First-principles data

compound  symmetry  method  formation energy from the elements [eV atom⁻¹]
beryllium zinc oxide Be$_{3}$ZnO$_{4}$  Pm, no. 6  LDA  -2.65